Ta + Hg system (two neutral atoms in free space), lowest electronic state found, unrestricted calculation | scalar-relativistic CCSD(T) (remark: unlike r2SCAN's) | net number of unpaired electrons at 2.2 Å 3 | net number of unpaired electrons at 2.4 Å 3 | net number of unpaired electrons at 2.6 Å 3
wurtzite AlN [P6_3mc], hafnium–vacancy complex (Hf_Al–V_Al), charge 0, spin 1, about Cs symmetry, nucleus: N with 2 Al at 1.81 Å and 1 Hf at 1.95 Å, 3.31 Å from the atom with the most spin | r²SCAN on HSE06 geometries (remark: in a test radical the isotropic part was over 25% off the all-electron value) | a_iso(¹⁴N) 3.48 MHz | nitrogen-14 anisotropic hyperfine parameter (A∥ − a)/2 1.38 MHz
reaction AlH(CH3)2* → AlH(CH3)* + CH3* on Al-terminated RuAl(100) precovered with 1.9 dmbd per nm², 1.61 nm² cell, dmbd: 2,3-dimethylbutadiene | r²SCAN+rVV10//rev-vdW-DF2 (remark: the same calculation in rev-vdW-DF2 missed its lab check on clean surfaces' barriers) | energy barrier for the surface reaction from the adsorbed initial state 0.88 eV | ETS relative to the gas-phase reactant -1.14 eV
a-In–Ga–Zn–O with cation ratio In:Ga:Zn = 1:4:1, Ga atom (bonded to 5 O; 3.71 Å from the defect) at an O vacancy (charge 0; the missing O was bonded to 3 Ga; nearest metals Ga at 1.4 Å, Ga at 1.7 Å, Ga at 2.0 Å, Ga at 3.3 Å and Ga at 3.7 Å) | HSE06 on r²SCAN geometries (remark: such values missed their lab check; a learned potential made the glass; includes a lasting rearrangement of the glass) | ⁷¹Ga quadrupole coupling C_Q (eQV_zz/h) -18.6 MHz